Simulation summary

1. Sr2OIBr in Ima2, #46, under biaxial strain of +1.5% in the (100) plane, other dimensions fixed: GGA-PBEsol strain energy per atom 2.347 meV per atom, mean biaxial stress (tension positive) 0.806 GPa
2. Ca3Al2Te6 in R3, -1% biaxial strain in the (0001) plane: GGA-PBEsol strain energy per atom 1.178 meV per atom, mean biaxial stress (tension positive) -0.527 GPa
3. NiBi2 in C2/m, +0.8% uniaxial strain along [001]: PET-OMat-S (machine-learned potential) strain energy per atom 0.290 meV per atom, stress along the uniaxial loading direction (positive for tension) 0.468 GPa
4. strontium tin telluride (Sr4SnTe5) in I4/mmm, #139, uniaxial strain ε = -0.75% along [001]: WC strain energy per atom 0.587 meV per atom, stress along the uniaxial loading direction (positive for tension) -0.740 GPa
5. barium strontium copper oxide (BaSrCu3O5) in Amm2, #38, under biaxial strain of -3% in the (001) plane, other dimensions fixed: MACE-MPA-0 (machine-learned potential) strain energy per atom 17.77 meV per atom, mean biaxial stress (tension positive) -7.079 GPa
6. PbNa2GeSe4 in Cm, #8, ε_biax = +1.5% in the (010) plane: GGA-PBEsol strain energy per atom 1.127 meV per atom, mean biaxial stress (tension positive) 0.479 GPa
7. In7As2Sb5 in R3m, #160, uniaxial strain ε = -1.5% along [11-20]: HSE strain energy per atom 1.734 meV per atom, stress along the uniaxial loading direction (positive for tension) -1.112 GPa
8. R-niobium pentoxide, uniaxial strain ε = +1% along [010]: DFT-LDA strain energy per atom 0.939 meV per atom, stress along the uniaxial loading direction (positive for tension) 2.302 GPa